First-principles data

## a-InGaZnO (In:Ga:Zn = 1:3:2), Zn atom (bonded to 4 O; to 5 O without the defect; 2.59 Å from the defect) at an O vacancy (charge 0; the missing O was bonded to 2 In, 1 Ga and 1 Zn; nearest metals In at 1.4 Å, Ga at 1.6 Å, In at 2.5 Å, Zn at 2.6 Å and Ga at 3.7 Å)
r²SCAN results
remark: not checked against measurements; a learned potential made the glass; with the core hole its sign may differ
initial-state Zn 1s binding-energy shift (relative to its element's mean in the defect-free film): 0.18 eV
initial-state Zn 1s binding-energy shift (relative to the same atom without the defect): 0.21 eV

## a-InGaZnO (In:Ga:Zn = 1:1:4), Zn atom (neighbours O at 1.91 and 1.93 Å; H at 1.64 Å; nearest metal Zn at 2.57 Å; 1.64 Å from the defect) at an O vacancy holding one H (charge -1; as H on metal; the missing O was bonded to 4 Zn; nearest metals Zn at 1.1 Å, Zn at 1.6 Å, Zn at 2.2 Å, Zn at 3.2 Å and Zn at 3.3 Å)
r²SCAN results
remark: not checked against measurements; a learned potential made the glass; metals trap two of the electrons, and in HSE06 such forms are almost never as stable as charge +1; includes a lasting rearrangement of the glass; without the cell's charged background, about 0.2 eV higher per unit of positive charge; with the core hole its sign may differ
initial-state Zn 1s binding-energy shift (relative to its element's mean in the defect-free film): 0.98 eV
initial-state Zn 1s binding-energy shift (relative to the same atom without the defect): 1.15 eV

## amorphous InGaZnO4, Zn atom (bonded to 5 O; 3.69 Å from the defect) at an O vacancy holding two H (charge +2; as one H on metal and a hydroxyl; the missing O was bonded to 3 In and 1 Ga; nearest metals In at 2.1 Å, In at 2.2 Å, Ga at 2.3 Å, In at 2.4 Å and Ga at 3.4 Å)
r²SCAN results
remark: not checked against measurements; a learned potential made the glass; without the cell's charged background, about 0.2 eV higher per unit of positive charge; with the core hole its sign may differ
initial-state Zn 1s binding-energy shift (relative to its element's mean in the defect-free film): 0.11 eV
initial-state Zn 1s binding-energy shift (relative to the same atom without the defect): 0.19 eV

## non-crystalline Ga-Zn oxide of metal composition Ga:Zn = 1:2, Zn atom (neighbours O at 1.82, 1.84 and 2.23 Å; nearest metal Zn at 3.05 Å; 2.23 Å from the defect) at an O vacancy (charge +2; the missing O was bonded to 1 Ga and 3 Zn; nearest metals Ga at 2.1 Å, Zn at 2.2 Å, Zn at 2.4 Å, Zn at 3.1 Å and Zn at 3.1 Å)
r²SCAN results
remark: not checked against measurements; a learned potential made the glass; without the cell's charged background, about 0.2 eV higher per unit of positive charge; with the core hole its sign may differ
initial-state Zn 1s binding-energy shift (relative to its element's mean in the defect-free film): 1.39 eV
initial-state Zn 1s binding-energy shift (relative to the same atom without the defect): 1.16 eV

## a-InGaZnO (In:Ga:Zn = 3:1:2), Zn atom (bonded to 4 O; 2.53 Å from the defect) at interstitial H (charge -1; as H on metal; nearest metals Zn at 1.8 Å, In at 1.9 Å, Zn at 2.5 Å, In at 2.7 Å and Ga at 3.3 Å)
r²SCAN results
remark: not checked against measurements; a learned potential made the glass; usually not the lowest form at this charge; includes a lasting rearrangement of the glass; without the cell's charged background, about 0.2 eV higher per unit of positive charge; with the core hole its sign may differ
initial-state Zn 1s binding-energy shift (relative to its element's mean in the defect-free film): -0.05 eV
initial-state Zn 1s binding-energy shift (relative to the same atom without the defect): 0.00 eV

## a-InGaZnO (In:Ga:Zn = 1:2:1), Zn atom (neighbours O at 1.91, 1.94, 2.06 and 2.10 Å; nearest metal Zn at 2.77 Å; 3.77 Å from the defect) at interstitial H (charge +1; as a hydroxyl; nearest metals Ga at 2.5 Å, Ga at 2.5 Å, In at 2.6 Å, Ga at 2.9 Å and Ga at 3.3 Å)
r²SCAN results
remark: not checked against measurements; a learned potential made the glass; without the cell's charged background, about 0.2 eV higher per unit of positive charge; with the core hole its sign may differ
initial-state Zn 1s binding-energy shift (relative to its element's mean in the defect-free film): 0.50 eV
initial-state Zn 1s binding-energy shift (relative to the same atom without the defect): 0.36 eV

## non-crystalline In-Zn oxide of metal composition In:Zn = 1:2, Zn atom (bonded to 4 O; 3.43 Å from the defect) at interstitial H (charge -1; as H on metal; nearest metals Zn at 1.6 Å, Zn at 1.8 Å, Zn at 2.3 Å, Zn at 3.1 Å and In at 3.3 Å)
r²SCAN results
remark: not checked against measurements; a learned potential made the glass; usually not the lowest form at this charge; includes a lasting rearrangement of the glass; without the cell's charged background, about 0.2 eV higher per unit of positive charge; with the core hole its sign may differ
initial-state Zn 1s binding-energy shift (relative to its element's mean in the defect-free film): -0.08 eV
initial-state Zn 1s binding-energy shift (relative to the same atom without the defect): -0.13 eV

## a-InGaZnO (In:Ga:Zn = 1:3:6), Zn atom (bonded to 4 O; 2.23 Å from the defect) at an O vacancy (charge +2; the missing O was bonded to 1 In and 3 Zn; nearest metals Zn at 2.2 Å, In at 2.4 Å, Zn at 2.8 Å, Ga at 3.0 Å and Zn at 3.0 Å)
r²SCAN results
remark: not checked against measurements; a learned potential made the glass; without the cell's charged background, about 0.2 eV higher per unit of positive charge; with the core hole its sign may differ
initial-state Zn 1s binding-energy shift (relative to its element's mean in the defect-free film): -0.08 eV
initial-state Zn 1s binding-energy shift (relative to the same atom without the defect): -0.14 eV